Computed values

BaAlSiF in P4/nmm, (100) surface, 12.6 Å film / r²SCAN / surface energy γ: 0.74 J/m^2
Sc2Ga3AlN6(010) slab in Cmmm, 19.2 Å film / LDA (remark: doubtful: it includes the strain energy of another functional's geometry) / surface energy γ: 1.07 J/m^2
HfSn2GeO8(100) slab in Cmmm, 9.9 Å film / LAK (remark: doubtful: it includes the strain energy of another functional's geometry) / surface energy γ: 1.33 J/m^2
AuGa in Pnma, (110) surface, 7.8 Å film / LDA (remark: doubtful: it includes the strain energy of another functional's geometry) / surface energy γ: 1.15 J/m^2
Mg8ScPt6(11-20) slab in R-3, 7.7 Å film / optB88-vdW (remark: doubtful: it includes the strain energy of another functional's geometry) / surface energy γ: 1.38 J/m^2
B3NPAs(010) slab in Cm, 7.4 Å film / SG4 (remark: doubtful: it includes the strain energy of another functional's geometry) / surface energy γ: 0.09 J/m^2
RhCoCuAl3(010) slab in Amm2, 10.4 Å film / PBEsol / surface energy γ: 1.71 J/m^2
VCo3Ni4(100) slab in I4/mmm, 8.6 Å film / MACE-MPA-0 (machine-learned potential) / surface energy γ: 2.56 J/m^2
HgZn2S3 in P3m1, (11-20) surface, 9.7 Å film / LDA / surface energy γ: 0.57 J/m^2
manganese monoboride(100) slab in Cmcm, 7.3 Å film / SOGGA (remark: doubtful: it includes the strain energy of another functional's geometry) / surface energy γ: 4.24 J/m^2
Hf4Ru3Ir in I4/mmm, (100) surface, 4.6 Å film / r²SCAN / surface energy γ: 2.12 J/m^2
RuCo2Ni(11-20) slab in P-6m2, 3.8 Å film / r²SCAN / surface energy γ: 2.52 J/m^2
Ba2SrZn2Ga2(11-20) slab in R-3m, 11.2 Å film / optB88-vdW (remark: doubtful: it includes the strain energy of another functional's geometry) / surface energy γ: 0.65 J/m^2
NbRh in P21/m, (010) surface, 9.1 Å film / PBEsol / surface energy γ: 2.54 J/m^2
Cu2InSeS2 in Cc, (010) surface, 17.4 Å film / LDA (remark: doubtful: it includes the strain energy of another functional's geometry) / surface energy γ: 0.74 J/m^2
Co7Ga3(010) slab in C2/m, 4.0 Å film / r²SCAN / surface energy γ: 1.85 J/m^2
rutile-type silicon dioxide(110) slab, 8.9 Å film / HSE06 / surface energy γ: 1.38 J/m^2 [experiment: SiO2 (phase not stated): mean surface energy = 0.2577 J/m² (powder, filler surface in air, sum of dispersion and polar components, gravimetric wetting measurement)]
Zr2Ti2CrN5 in I4mm, (110) surface, 4.4 Å film / PET-OMat-S (machine-learned potential) (remark: not the ground state) / surface energy γ: 1.05 J/m^2
Fe4Ni5(100) slab in I4/mmm, 7.5 Å film / HSE06 (remark: doubtful: it includes the strain energy of another functional's geometry) / surface energy γ: 2.15 J/m^2
CsAc2F7(100) slab in Cmmm, 7.8 Å film / r²SCAN / surface energy γ: 0.39 J/m^2
PbRuTeO6(11-20) slab in P312, 10.5 Å film / MACE-MPA-0 (machine-learned potential) / surface energy γ: 0.50 J/m^2
IrCo4Ag3 in P3m1, (11-20) surface, 4.0 Å film / PBEsol / surface energy γ: 1.97 J/m^2
Hf6ZrTi2(10-10) slab in P6/mmm, 16.8 Å film / r²SCAN / surface energy γ: 2.20 J/m^2
potassium nitrite(010) slab in P21/c, 4.8 Å film / PBEsol / surface energy γ: 0.20 J/m^2
V4Ru4Ir5(100) slab in I4/m, 4.8 Å film / r²SCAN (remark: doubtful: it includes the strain energy of another functional's geometry) / surface energy γ: 3.24 J/m^2
thallium(I) fluoride(010) slab in Pmmn, 17.8 Å film / HSE06 / surface energy γ: 0.12 J/m^2
In5PAs2Sb2(100) slab in Imm2, 8.8 Å film / PET-OMat-S (machine-learned potential) / surface energy γ: 0.40 J/m^2
Zr4Ag(101) slab in I4/m, 10.7 Å film / EAM (force field) / surface energy γ: 1.67 J/m^2
Ag5Ga4(110) slab in I4/mmm, 7.0 Å film / GAM (remark: doubtful: it includes the strain energy of another functional's geometry) / surface energy γ: 0.46 J/m^2
Fe3As(0001) slab in P63/mmc, 10.5 Å film / HSE03 (remark: doubtful: it includes the strain energy of another functional's geometry) / surface energy γ: 1.16 J/m^2
HfTiSi(10-10) slab in P-62m, 18.0 Å film / PET-OMat-S (machine-learned potential) / surface energy γ: 2.15 J/m^2
Ag5Cu2(101) slab in I4/mmm, 11.3 Å film / rMS-RPBEl (remark: doubtful: it includes the strain energy of another functional's geometry) / surface energy γ: 1.02 J/m^2